Relaxed structures from a DFT study of an adlayer of dmap on Al-terminated NiAl(100)

They can include metastable forms and reference structures, such as a clean host or a free molecule. Learned potentials proposed many of the starting structures, and made any amorphous part.

A slab (Al72C25H60N5Ni54O5), relaxed in rev-vdW-DF2 with the first 72 atoms held:
221
Lattice="12.2214 0 0 0 12.2214 0 0 0 30" pbc="T T F"
Al 2.037 0 6
Al 6.111 0 6
Al 10.184 0 6
Al 0 2.037 6
Al 4.074 2.037 6
Al 8.148 2.037 6
Al 2.037 4.074 6
Al 6.111 4.074 6
Al 10.184 4.074 6
Al 0 6.111 6
Al 4.074 6.111 6
Al 8.148 6.111 6
Al 2.037 8.148 6
Al 6.111 8.148 6
Al 10.184 8.148 6
Al 0 10.184 6
Al 4.074 10.184 6
Al 8.148 10.184 6
Ni 0 0 7.44
Ni 4.074 0 7.44
Ni 8.148 0 7.44
Ni 2.037 2.037 7.44
Ni 6.111 2.037 7.44
Ni 10.184 2.037 7.44
Ni 0 4.074 7.44
Ni 4.074 4.074 7.44
Ni 8.148 4.074 7.44
Ni 2.037 6.111 7.44
Ni 6.111 6.111 7.44
Ni 10.184 6.111 7.44
Ni 0 8.148 7.44
Ni 4.074 8.148 7.44
Ni 8.148 8.148 7.44
Ni 2.037 10.184 7.44
Ni 6.111 10.184 7.44
Ni 10.184 10.184 7.44
Al 2.037 0 8.881
Al 6.111 0 8.881
Al 10.184 0 8.881
Al 0 2.037 8.881
Al 4.074 2.037 8.881
Al 8.148 2.037 8.881
Al 2.037 4.074 8.881
Al 6.111 4.074 8.881
Al 10.184 4.074 8.881
Al 0 6.111 8.881
Al 4.074 6.111 8.881
Al 8.148 6.111 8.881
Al 2.037 8.148 8.881
Al 6.111 8.148 8.881
Al 10.184 8.148 8.881
Al 0 10.184 8.881
Al 4.074 10.184 8.881
Al 8.148 10.184 8.881
Ni 0 0 10.321
Ni 4.074 0 10.321
Ni 8.148 0 10.321
Ni 2.037 2.037 10.321
Ni 6.111 2.037 10.321
Ni 10.184 2.037 10.321
Ni 0 4.074 10.321
Ni 4.074 4.074 10.321
Ni 8.148 4.074 10.321
Ni 2.037 6.111 10.321
Ni 6.111 6.111 10.321
Ni 10.184 6.111 10.321
Ni 0 8.148 10.321
Ni 4.074 8.148 10.321
Ni 8.148 8.148 10.321
Ni 2.037 10.184 10.321
Ni 6.111 10.184 10.321
Ni 10.184 10.184 10.321
Al 8.132 6.125 11.746
Al 0.005 10.138 11.724
Al 6.111 0.041 11.807
Al 0.012 2.03 11.759
Al 4.122 2.043 11.773
Al 8.12 2.045 11.789
Al 2.038 4.094 11.791
Al 6.126 4.073 11.793
Al 10.199 4.056 11.754
Al 0.01 6.094 11.787
Al 4.065 6.118 11.761
Al 2.03 8.121 11.79
Al 10.178 8.122 11.773
Al 6.079 8.174 11.781
Al 4.063 10.211 11.778
Al 8.151 10.223 11.765
Al 2.068 12.198 11.773
Al 10.152 12.211 11.753
Ni 2.084 2.053 13.132
Ni 10.194 6.029 13.149
Ni 10.195 2.067 13.166
Ni 4.16 4.036 13.239
Ni 8.134 4.079 13.239
Ni 8.063 8.205 13.241
Ni 10.295 10.109 13.225
Ni 12.211 12.092 13.159
Ni 1.953 6.108 13.341
Ni 6.115 6.151 13.31
Ni 4.028 8.182 13.317
Ni 1.912 10.099 13.281
Ni 6.121 10.268 13.315
Ni 4.175 0.122 13.352
Ni 8.025 0.128 13.361
Ni 0.019 4.018 13.434
Ni 0.01 8.165 13.351
Ni 6.153 2.108 13.574
Al 10.157 0.005 14.454
Al 0.04 1.89 14.53
Al 4.042 6.086 14.47
Al 8.196 6.151 14.499
Al 8.257 10.233 14.479
Al 3.985 10.263 14.487
Al 2.033 12.209 14.522
Al 12.13 6.098 14.623
Al 10.137 8.051 14.56
Al 4.007 2.096 14.697
Al 8.296 2.14 14.707
Al 2.125 4.016 14.663
Al 10.148 4.077 14.68
Al 2.02 8.122 14.724
Al 6.066 8.232 14.679
Al 12.176 10.207 14.737
Al 6.159 4.191 14.824
Al 6.109 0.013 14.87
O 3.021 2.966 16.091
O 9.271 3.149 16.131
O 2.135 8.175 16.489
O 6.221 4.628 16.558
H 7.546 10.363 16.591
O 6.208 11.936 16.649
N 6.028 8.331 16.835
H 4.733 9.994 16.831
H 10.993 12.203 16.816
H 11.011 2.353 16.924
H 5.196 6.389 16.948
H 3.988 7.751 16.934
H 0.522 0.117 17.049
H 9.887 10.227 17.022
N 11.989 10.355 16.964
H 9.097 0.705 17.13
H 6.573 1.938 17.092
H 7.467 6.826 17.126
H 8.146 8.471 17.076
H 10.709 8.654 17.099
H 1.349 2.497 17.188
C 6.716 10.78 17.242
H 2.391 0.401 17.289
C 9.999 2.663 17.28
C 4.963 7.406 17.297
C 11.852 11.775 17.347
C 2.443 2.579 17.366
H 0.251 4.114 17.384
H 0.303 5.878 17.442
H 0.31 7.812 17.362
C 7.302 7.87 17.434
C 5.65 9.677 17.364
C 10.752 9.697 17.445
H 1.822 10.421 17.443
H 3.997 1.06 17.5
H 5.005 2.61 17.533
C 1.256 8.359 17.555
C 0.934 9.839 17.742
C 2.956 1.199 17.827
C 6.057 2.577 17.817
C 6.576 3.995 17.78
H 7.674 3.989 17.831
C 9.284 1.479 17.892
H 2.636 4.659 17.887
N 10.664 5.009 17.911
C 12.11 4.988 17.937
H 8.314 1.781 18.301
H 10.534 7.059 18.317
C 2.734 3.679 18.381
C 10.132 3.738 18.36
H 4.948 7.408 18.403
H 5.368 9.541 18.427
H 11.692 11.849 18.438
H 7.235 7.915 18.537
H 8.194 11.733 18.534
H 10.712 9.737 18.552
C 7.343 11.053 18.611
H 9.882 1.042 18.707
H 5.013 5.161 18.669
H 9.056 6.127 18.673
C 10.154 6.109 18.712
H 2.235 6.791 18.694
H 6.128 2.117 18.814
H 3.743 3.57 18.789
H 9.139 3.918 18.787
C 1.875 7.818 18.848
H 0.72 10.051 18.808
C 6.022 4.837 18.953
H 0.274 4.946 18.981
H 6.637 5.759 19.071
H 7.692 10.115 19.07
H 10.75 3.31 19.189
H 2.039 3.642 19.229
H 2.732 8.439 19.156
H 4.803 0.123 19.311
N 2.938 1.052 19.276
H 6.603 11.503 19.289
H 0.94 1.711 19.446
H 3.438 11.191 19.454
H 1.138 7.812 19.666
C 3.802 12.208 19.739
H 10.465 6.031 19.782
H 1.16 12.192 19.793
C 1.626 0.975 19.891
H 7.718 3.084 20.163
N 5.902 4.149 20.236
H 4.133 5.161 20.743
H 3.878 0.019 20.838
C 7.186 3.795 20.811
H 1.71 1.197 20.968
H 7.846 4.683 20.965
C 5.128 4.956 21.165
H 5.615 5.935 21.393
H 7.035 3.311 21.787
H 4.998 4.413 22.113

A slab (Al72C30H72N6Ni54O6), relaxed in rev-vdW-DF2 with the first 72 atoms held:
240
Lattice="12.2214 0 0 0 12.2214 0 0 0 30" pbc="T T F"
Al 2.037 0 6
Al 6.111 0 6
Al 10.184 0 6
Al 0 2.037 6
Al 4.074 2.037 6
Al 8.148 2.037 6
Al 2.037 4.074 6
Al 6.111 4.074 6
Al 10.184 4.074 6
Al 0 6.111 6
Al 4.074 6.111 6
Al 8.148 6.111 6
Al 2.037 8.148 6
Al 6.111 8.148 6
Al 10.184 8.148 6
Al 0 10.184 6
Al 4.074 10.184 6
Al 8.148 10.184 6
Ni 0 0 7.44
Ni 4.074 0 7.44
Ni 8.148 0 7.44
Ni 2.037 2.037 7.44
Ni 6.111 2.037 7.44
Ni 10.184 2.037 7.44
Ni 0 4.074 7.44
Ni 4.074 4.074 7.44
Ni 8.148 4.074 7.44
Ni 2.037 6.111 7.44
Ni 6.111 6.111 7.44
Ni 10.184 6.111 7.44
Ni 0 8.148 7.44
Ni 4.074 8.148 7.44
Ni 8.148 8.148 7.44
Ni 2.037 10.184 7.44
Ni 6.111 10.184 7.44
Ni 10.184 10.184 7.44
Al 2.037 0 8.881
Al 6.111 0 8.881
Al 10.184 0 8.881
Al 0 2.037 8.881
Al 4.074 2.037 8.881
Al 8.148 2.037 8.881
Al 2.037 4.074 8.881
Al 6.111 4.074 8.881
Al 10.184 4.074 8.881
Al 0 6.111 8.881
Al 4.074 6.111 8.881
Al 8.148 6.111 8.881
Al 2.037 8.148 8.881
Al 6.111 8.148 8.881
Al 10.184 8.148 8.881
Al 0 10.184 8.881
Al 4.074 10.184 8.881
Al 8.148 10.184 8.881
Ni 0 0 10.321
Ni 4.074 0 10.321
Ni 8.148 0 10.321
Ni 2.037 2.037 10.321
Ni 6.111 2.037 10.321
Ni 10.184 2.037 10.321
Ni 0 4.074 10.321
Ni 4.074 4.074 10.321
Ni 8.148 4.074 10.321
Ni 2.037 6.111 10.321
Ni 6.111 6.111 10.321
Ni 10.184 6.111 10.321
Ni 0 8.148 10.321
Ni 4.074 8.148 10.321
Ni 8.148 8.148 10.321
Ni 2.037 10.184 10.321
Ni 6.111 10.184 10.321
Ni 10.184 10.184 10.321
Al 8.128 2.023 11.725
Al 8.154 6.158 11.732
Al 10.191 12.173 11.744
Al 2.079 0.03 11.79
Al 6.12 0.014 11.799
Al 4.068 2.025 11.84
Al 0.055 2.073 11.771
Al 6.059 4.034 11.754
Al 2.037 4.065 11.831
Al 10.217 4.086 11.759
Al 0 6.083 11.793
Al 4.027 6.103 11.779
Al 2.008 8.12 11.752
Al 6.119 8.16 11.759
Al 10.138 8.175 11.79
Al 4.101 10.224 11.75
Al 8.159 10.158 11.817
Al 12.216 10.182 11.764
Ni 12.216 0.03 13.127
Ni 10.232 2.002 13.08
Ni 8.104 4.124 13.063
Ni 6.131 6.076 13.075
Ni 10.145 6.13 13.237
Ni 12.121 8.14 13.16
Ni 4.005 8.24 13.192
Ni 2.142 10.192 13.174
Ni 6.095 10.187 13.239
Ni 8.218 12.192 13.234
Ni 6.079 2.033 13.399
Ni 2.073 2.066 13.436
Ni 4.063 4.036 13.402
Ni 1.957 6.026 13.412
Ni 4.152 12.198 13.432
Ni 0.017 4.081 13.454
Ni 8.169 8.141 13.471
Ni 10.175 10.165 13.507
Al 8.215 2.1 14.429
Al 10.102 4.032 14.544
Al 4.122 6.19 14.515
Al 1.948 8.144 14.5
Al 6.032 8.094 14.51
Al 0.12 10.215 14.531
Al 10.265 0.065 14.629
Al 12.145 1.959 14.64
Al 6.163 4.142 14.623
Al 8.093 6.012 14.596
Al 1.992 12.179 14.589
Al 12.093 6.202 14.672
Al 10.216 8.101 14.736
Al 8.091 10.204 14.731
Al 6.261 12.174 14.685
Al 4.125 1.992 14.809
Al 2.056 4.055 14.781
Al 4.066 10.169 14.77
O 7.151 5.058 15.998
O 11.18 1.01 16.078
O 7.243 11.218 16.112
O 11.114 7.161 16.163
O 4.351 2.309 16.549
O 3.877 10.187 16.551
H 1.496 1.995 16.841
H 8.655 2.175 16.821
H 2.351 8.807 16.774
N 2.051 4.011 16.918
H 12.141 4.022 16.903
H 0.711 5.617 16.998
H 11.927 9.754 17.039
H 8.835 0.424 17.088
H 2.923 5.911 17.055
H 4.477 7.636 17.074
H 6.852 7.609 17.069
H 4.073 4.544 17.172
H 8.476 6.897 17.21
H 5.577 0.441 17.282
C 10.672 1.537 17.332
C 0.758 4.577 17.343
H 5.972 10.111 17.314
C 9.169 1.412 17.433
H 10.94 2.61 17.379
C 6.88 5.465 17.36
H 0.479 7.508 17.445
C 3.162 9.312 17.383
H 10.241 9.309 17.415
C 6.756 10.873 17.448
C 2.12 2.631 17.492
C 3.087 4.909 17.473
H 5.783 5.498 17.483
C 11.599 7.636 17.45
C 3.515 2.003 17.633
C 7.445 6.846 17.598
H 3.325 0.904 17.659
C 11.292 9.104 17.666
H 8.523 4.231 17.942
C 4.055 8.2 17.923
H 8.14 9.275 17.867
H 1.914 10.931 17.947
H 8.828 10.901 18.023
C 6.131 12.11 18.057
H 6.931 3.456 18.156
C 7.932 10.3 18.247
C 7.49 4.411 18.291
H 11.033 5.704 18.302
H 0.208 0.818 18.402
H 0.693 4.567 18.441
H 6.884 0.56 18.49
C 11.332 0.825 18.528
H 8.851 1.56 18.475
H 1.655 2.657 18.49
H 4.887 8.615 18.504
C 2.367 10.069 18.464
H 11.015 11.988 18.523
H 3.005 4.957 18.574
C 10.96 6.783 18.561
H 9.885 7.01 18.574
H 3.491 7.502 18.562
H 7.471 7.08 18.67
H 11.46 9.356 18.723
H 1.528 9.423 18.804
H 5.402 11.835 18.832
H 4.527 3.43 18.929
C 4.193 2.389 18.953
H 5.074 1.765 19.134
H 2.331 0.286 19.412
H 1.277 7.196 19.354
N 3.106 10.566 19.637
H 0.088 3.048 19.724
N 7.576 4.82 19.695
H 5.788 5.955 19.706
N 7.779 10.315 19.706
N 10.928 1.468 19.787
H 3.507 2.268 19.806
H 5.671 10.13 19.768
N 11.458 7.084 19.905
H 9.195 3.514 20.032
H 6.548 8.585 20.036
H 9.865 10.151 19.982
C 0.637 6.769 20.137
H 8.996 8.602 20.098
H 0.831 5.672 20.191
C 6.569 9.685 20.212
C 2.436 11.738 20.185
H 9.398 0.106 20.276
C 6.309 5.197 20.309
C 8.934 9.687 20.329
C 11.953 2.276 20.418
H 3.707 8.664 20.368
H 7.616 2.853 20.548
C 8.228 3.784 20.482
H 5.623 4.336 20.456
H 1.417 11.496 20.573
C 10.273 0.588 20.736
H 9.575 6.623 20.739
C 3.197 9.573 20.704
H 0.61 1.689 20.772
H 10.788 5.33 20.93
C 10.642 6.434 20.922
H 3.024 12.154 21.018
H 0.95 7.201 21.099
H 2.189 9.288 21.082
H 10.946 12.015 21.134
H 11.524 2.794 21.289
H 6.509 5.636 21.299
H 6.52 9.842 21.302
H 8.875 9.8 21.423
H 8.4 4.148 21.507
H 3.768 9.993 21.546
H 9.913 1.18 21.593
H 10.913 6.82 21.917

A slab (Al72C30H72N6Ni54O6), relaxed in rev-vdW-DF2 with the first 72 atoms held:
240
Lattice="12.2214 0 0 0 12.2214 0 0 0 30" pbc="T T F"
Al 2.037 0 6
Al 6.111 0 6
Al 10.184 0 6
Al 0 2.037 6
Al 4.074 2.037 6
Al 8.148 2.037 6
Al 2.037 4.074 6
Al 6.111 4.074 6
Al 10.184 4.074 6
Al 0 6.111 6
Al 4.074 6.111 6
Al 8.148 6.111 6
Al 2.037 8.148 6
Al 6.111 8.148 6
Al 10.184 8.148 6
Al 0 10.184 6
Al 4.074 10.184 6
Al 8.148 10.184 6
Ni 0 0 7.44
Ni 4.074 0 7.44
Ni 8.148 0 7.44
Ni 2.037 2.037 7.44
Ni 6.111 2.037 7.44
Ni 10.184 2.037 7.44
Ni 0 4.074 7.44
Ni 4.074 4.074 7.44
Ni 8.148 4.074 7.44
Ni 2.037 6.111 7.44
Ni 6.111 6.111 7.44
Ni 10.184 6.111 7.44
Ni 0 8.148 7.44
Ni 4.074 8.148 7.44
Ni 8.148 8.148 7.44
Ni 2.037 10.184 7.44
Ni 6.111 10.184 7.44
Ni 10.184 10.184 7.44
Al 2.037 0 8.881
Al 6.111 0 8.881
Al 10.184 0 8.881
Al 0 2.037 8.881
Al 4.074 2.037 8.881
Al 8.148 2.037 8.881
Al 2.037 4.074 8.881
Al 6.111 4.074 8.881
Al 10.184 4.074 8.881
Al 0 6.111 8.881
Al 4.074 6.111 8.881
Al 8.148 6.111 8.881
Al 2.037 8.148 8.881
Al 6.111 8.148 8.881
Al 10.184 8.148 8.881
Al 0 10.184 8.881
Al 4.074 10.184 8.881
Al 8.148 10.184 8.881
Ni 0 0 10.321
Ni 4.074 0 10.321
Ni 8.148 0 10.321
Ni 2.037 2.037 10.321
Ni 6.111 2.037 10.321
Ni 10.184 2.037 10.321
Ni 0 4.074 10.321
Ni 4.074 4.074 10.321
Ni 8.148 4.074 10.321
Ni 2.037 6.111 10.321
Ni 6.111 6.111 10.321
Ni 10.184 6.111 10.321
Ni 0 8.148 10.321
Ni 4.074 8.148 10.321
Ni 8.148 8.148 10.321
Ni 2.037 10.184 10.321
Ni 6.111 10.184 10.321
Ni 10.184 10.184 10.321
Al 8.121 2.024 11.732
Al 8.156 6.158 11.737
Al 4.104 10.224 11.748
Al 10.188 12.172 11.741
Al 2.08 0.035 11.783
Al 6.12 0.018 11.802
Al 4.07 2.029 11.845
Al 0.054 2.075 11.769
Al 6.057 4.032 11.76
Al 2.037 4.069 11.834
Al 10.216 4.091 11.764
Al 4.025 6.099 11.782
Al 12.219 6.085 11.794
Al 2.004 8.119 11.757
Al 6.121 8.161 11.757
Al 10.137 8.173 11.793
Al 8.16 10.157 11.818
Al 12.214 10.18 11.762
Ni 12.215 0.026 13.116
Ni 10.224 2.001 13.069
Ni 8.102 4.123 13.065
Ni 6.123 6.079 13.075
Ni 12.121 8.14 13.156
Ni 4.003 8.229 13.177
Ni 2.138 10.197 13.153
Ni 6.099 10.193 13.243
Ni 8.216 12.19 13.232
Ni 10.151 6.135 13.258
Ni 6.067 2.027 13.434
Ni 2.074 2.077 13.434
Ni 4.057 4.033 13.419
Ni 1.956 6.042 13.408
Ni 4.154 12.206 13.425
Ni 0.013 4.101 13.458
Ni 8.174 8.138 13.476
Ni 10.185 10.166 13.507
Al 8.216 2.1 14.448
Al 4.115 6.192 14.53
Al 6.027 8.097 14.503
Al 1.954 8.157 14.524
Al 0.13 10.21 14.537
Al 10.261 0.066 14.619
Al 12.143 1.966 14.612
Al 10.097 4.029 14.552
Al 6.161 4.141 14.618
Al 8.09 6.012 14.599
Al 1.992 12.18 14.57
Al 12.103 6.227 14.687
Al 4.052 10.158 14.746
Al 8.101 10.198 14.733
Al 6.263 12.17 14.694
Al 4.107 1.994 14.842
Al 2.05 4.072 14.792
Al 10.22 8.115 14.755
O 11.203 0.997 16.044
O 7.132 5.063 15.992
O 7.267 11.214 16.115
O 11.144 7.213 16.188
O 3.873 10.272 16.506
O 4.188 2.265 16.605
H 1.244 2.063 16.782
H 12.068 4.171 16.802
N 1.97 4.014 16.927
H 8.829 2.331 17.009
H 0.738 5.702 17.028
H 4.153 7.684 16.997
H 6.843 7.692 17.044
H 8.868 0.557 17.085
H 3.002 5.831 17.146
H 8.406 6.867 17.215
H 2.221 9.237 17.183
H 12.096 9.747 17.152
C 10.798 1.479 17.35
C 0.693 4.646 17.317
C 6.723 5.54 17.295
H 5.625 5.664 17.27
H 5.287 0.222 17.356
H 3 0.796 17.436
H 11.159 2.519 17.419
H 4.008 4.355 17.359
H 10.352 9.445 17.379
H 6.037 10.13 17.378
C 9.292 1.472 17.522
C 1.917 2.619 17.454
C 11.568 7.661 17.508
C 3.234 9.551 17.538
C 6.796 10.925 17.463
C 3.256 1.871 17.579
C 3.039 4.817 17.568
C 7.365 6.88 17.574
H 0.433 7.456 17.593
C 11.358 9.148 17.713
C 4.008 8.289 17.906
H 6.85 0.804 17.985
C 6.147 12.181 17.987
H 6.519 3.549 18.112
H 8.179 4.207 18.111
H 8.262 9.428 18.058
H 8.831 11.109 18.132
H 0.366 0.639 18.245
C 7.124 4.466 18.312
H 10.754 5.784 18.291
H 4.997 8.534 18.312
C 7.968 10.464 18.345
H 11.171 11.801 18.288
C 11.49 0.628 18.421
H 1.444 2.652 18.45
H 0.564 4.574 18.406
H 9.741 7.215 18.512
H 9.024 1.501 18.59
C 10.779 6.864 18.567
H 2.175 11.152 18.584
H 2.866 4.877 18.658
H 7.372 7.09 18.651
H 3.476 7.691 18.662
C 3.085 10.522 18.737
H 3.948 11.196 18.685
H 11.454 9.374 18.787
C 3.808 2.032 19.002
H 5.816 12.03 19.021
H 4.841 1.68 19.066
H 3.789 3.077 19.333
H 10.763 3.073 19.408
H 5.383 6.188 19.475
H 1.617 8.511 19.526
H 0.987 6.448 19.618
H 3.195 1.448 19.709
N 7.044 4.899 19.708
N 11.143 1.023 19.792
H 5.835 9.562 19.766
N 7.689 10.579 19.776
N 11.221 7.085 19.944
C 11.322 2.432 20.104
H 0.169 2.752 20.09
H 4.957 4.564 20.103
C 5.727 5.366 20.119
N 3.099 9.895 20.055
H 7.225 8.526 20.215
H 9.469 11.571 20.242
H 8.541 3.556 20.308
C 0.16 6.297 20.323
C 1.864 9.195 20.347
C 6.8 9.553 20.292
H 12.153 5.207 20.369
H 9.569 9.787 20.471
H 0.997 9.88 20.475
H 11.703 11.366 20.549
H 6.883 2.934 20.562
C 7.52 3.849 20.593
H 9.268 7.46 20.644
C 8.908 10.681 20.559
H 0.739 0.401 20.731
C 11.864 0.211 20.756
H 9.808 5.776 20.892
C 10.139 6.839 20.891
H 4.403 11.31 20.903
H 10.939 2.623 21.119
H 5.788 5.752 21.148
C 3.432 10.837 21.11
H 2.675 11.646 21.23
H 0.505 6.606 21.321
H 1.973 8.605 21.27
H 6.596 9.75 21.355
H 7.54 4.216 21.63
H 8.649 10.801 21.623
H 11.502 0.426 21.774
H 10.475 7.097 21.907
H 3.505 10.303 22.07

A slab (Al72C30H72N6Ni54O6), relaxed in rev-vdW-DF2 with the first 72 atoms held:
240
Lattice="12.2214 0 0 0 12.2214 0 0 0 30" pbc="T T F"
Al 2.037 0 6
Al 6.111 0 6
Al 10.184 0 6
Al 0 2.037 6
Al 4.074 2.037 6
Al 8.148 2.037 6
Al 2.037 4.074 6
Al 6.111 4.074 6
Al 10.184 4.074 6
Al 0 6.111 6
Al 4.074 6.111 6
Al 8.148 6.111 6
Al 2.037 8.148 6
Al 6.111 8.148 6
Al 10.184 8.148 6
Al 0 10.184 6
Al 4.074 10.184 6
Al 8.148 10.184 6
Ni 0 0 7.44
Ni 4.074 0 7.44
Ni 8.148 0 7.44
Ni 2.037 2.037 7.44
Ni 6.111 2.037 7.44
Ni 10.184 2.037 7.44
Ni 0 4.074 7.44
Ni 4.074 4.074 7.44
Ni 8.148 4.074 7.44
Ni 2.037 6.111 7.44
Ni 6.111 6.111 7.44
Ni 10.184 6.111 7.44
Ni 0 8.148 7.44
Ni 4.074 8.148 7.44
Ni 8.148 8.148 7.44
Ni 2.037 10.184 7.44
Ni 6.111 10.184 7.44
Ni 10.184 10.184 7.44
Al 2.037 0 8.881
Al 6.111 0 8.881
Al 10.184 0 8.881
Al 0 2.037 8.881
Al 4.074 2.037 8.881
Al 8.148 2.037 8.881
Al 2.037 4.074 8.881
Al 6.111 4.074 8.881
Al 10.184 4.074 8.881
Al 0 6.111 8.881
Al 4.074 6.111 8.881
Al 8.148 6.111 8.881
Al 2.037 8.148 8.881
Al 6.111 8.148 8.881
Al 10.184 8.148 8.881
Al 0 10.184 8.881
Al 4.074 10.184 8.881
Al 8.148 10.184 8.881
Ni 0 0 10.321
Ni 4.074 0 10.321
Ni 8.148 0 10.321
Ni 2.037 2.037 10.321
Ni 6.111 2.037 10.321
Ni 10.184 2.037 10.321
Ni 0 4.074 10.321
Ni 4.074 4.074 10.321
Ni 8.148 4.074 10.321
Ni 2.037 6.111 10.321
Ni 6.111 6.111 10.321
Ni 10.184 6.111 10.321
Ni 0 8.148 10.321
Ni 4.074 8.148 10.321
Ni 8.148 8.148 10.321
Ni 2.037 10.184 10.321
Ni 6.111 10.184 10.321
Ni 10.184 10.184 10.321
Al 8.129 2.025 11.735
Al 8.151 6.158 11.733
Al 10.2 12.173 11.737
Al 2.089 0.032 11.787
Al 6.123 0.011 11.805
Al 4.073 2.022 11.843
Al 0.057 2.072 11.768
Al 6.057 4.036 11.753
Al 2.033 4.067 11.829
Al 10.212 4.083 11.764
Al 4.026 6.105 11.775
Al 12.215 6.082 11.79
Al 2.006 8.121 11.756
Al 6.118 8.164 11.766
Al 10.134 8.169 11.789
Al 4.108 10.224 11.756
Al 8.155 10.158 11.82
Al 12.219 10.178 11.759
Ni 0.013 0.024 13.116
Ni 10.24 1.995 13.073
Ni 8.096 4.125 13.058
Ni 6.126 6.078 13.079
Ni 10.134 6.118 13.247
Ni 12.114 8.133 13.154
Ni 3.998 8.237 13.198
Ni 2.147 10.199 13.166
Ni 8.242 12.2 13.217
Ni 6.093 10.188 13.271
Ni 6.091 2.034 13.4
Ni 2.072 2.073 13.43
Ni 4.051 4.041 13.392
Ni 1.948 6.036 13.401
Ni 12.217 4.086 13.451
Ni 8.159 8.136 13.472
Ni 10.194 10.164 13.485
Ni 4.177 12.186 13.456
Al 8.229 2.104 14.467
Al 4.114 6.188 14.508
Al 1.937 8.147 14.513
Al 6.027 8.096 14.523
Al 0.13 10.207 14.523
Al 10.274 0.058 14.618
Al 12.154 1.958 14.633
Al 10.09 4.016 14.567
Al 6.154 4.136 14.62
Al 8.083 6.006 14.605
Al 2.007 12.184 14.582
Al 12.084 6.208 14.672
Al 10.205 8.105 14.732
Al 8.124 10.204 14.722
Al 6.313 12.186 14.687
Al 4.122 2 14.797
Al 2.035 4.066 14.777
Al 4.04 10.154 14.797
O 11.218 0.971 16.041
O 7.13 5.038 15.995
O 7.361 11.237 16.122
O 11.085 7.179 16.169
O 4.34 2.378 16.524
O 3.769 10.214 16.567
H 1.52 2.023 16.87
H 12.094 3.969 16.917
N 2.004 4.054 16.918
H 5.155 0.096 17.049
H 8.741 1.812 16.964
H 0.589 5.596 16.999
H 4.399 7.672 16.996
H 2.224 8.917 16.994
H 11.943 9.761 17.006
H 5.895 10.086 16.995
H 4.001 4.694 17.132
H 2.776 5.995 17.058
H 6.753 7.483 17.114
C 0.69 4.562 17.348
H 8.42 6.886 17.284
C 6.65 10.823 17.325
H 9.056 0.093 17.358
C 10.815 1.339 17.386
C 6.919 5.354 17.389
H 0.46 7.521 17.43
C 11.582 7.662 17.445
H 11.052 2.412 17.515
C 2.128 2.687 17.508
C 3.003 4.998 17.461
C 3.135 9.357 17.485
H 10.257 9.39 17.457
C 9.335 1.13 17.596
C 3.538 2.102 17.636
H 5.832 5.293 17.578
H 3.356 1.004 17.714
C 7.388 6.765 17.654
C 11.311 9.137 17.661
H 8.665 4.189 17.785
H 8.055 9.29 17.805
C 5.898 12.037 17.811
C 4.045 8.204 17.895
H 6.572 0.672 17.954
H 7.141 3.325 18.106
H 0.477 0.544 18.163
C 7.659 4.305 18.228
H 11.306 11.665 18.216
H 11.041 5.742 18.348
H 2.221 11.097 18.319
C 11.61 0.486 18.387
H 0.634 4.552 18.449
H 4.918 8.584 18.443
C 7.451 10.029 18.361
H 1.67 2.705 18.51
H 3.516 7.485 18.54
H 2.945 5.029 18.564
C 10.953 6.826 18.576
H 9.873 7.03 18.586
H 9.092 1.312 18.651
H 7.374 7.001 18.727
H 11.533 9.388 18.709
C 2.598 10.138 18.71
H 5.348 11.806 18.732
H 4.623 3.571 18.822
C 4.261 2.542 18.913
H 6.667 9.44 18.899
H 5.133 1.901 19.094
H 1.718 9.595 19.123
H 1.271 7.294 19.323
N 8.335 10.617 19.378
H 11.794 2.858 19.604
N 7.838 4.674 19.634
H 9.384 8.8 19.6
H 3.243 0.258 19.665
H 7.42 0.278 19.727
N 11.298 0.819 19.777
H 3.605 2.486 19.796
H 9.592 3.531 19.788
H 5.961 5.631 19.85
N 3.574 10.41 19.778
N 11.461 7.178 19.903
C 0.645 6.88 20.125
H 0.848 5.785 20.199
C 8.8 9.504 20.201
C 11.976 2.002 20.269
C 8.641 3.676 20.319
H 10.958 11.045 20.294
C 7.685 11.583 20.259
H 0.858 1.863 20.364
H 8.133 2.685 20.382
C 6.602 4.905 20.371
H 3.814 8.393 20.391
C 3.358 11.697 20.421
H 6.016 3.975 20.533
H 7.946 8.948 20.66
H 6.761 11.167 20.727
C 11.506 11.915 20.673
H 9.591 6.753 20.778
C 3.609 9.383 20.811
H 0.355 11.635 20.78
H 10.817 5.481 21.035
C 10.661 6.582 20.962
H 9.437 9.869 21.018
H 0.968 7.338 21.073
H 2.455 11.708 21.072
H 8.386 11.851 21.063
H 4.226 11.95 21.054
H 11.587 2.264 21.266
H 8.859 4.01 21.345
H 6.848 5.323 21.36
H 2.646 9.328 21.373
H 4.407 9.618 21.532
H 11.123 12.164 21.677
H 10.938 7.026 21.93
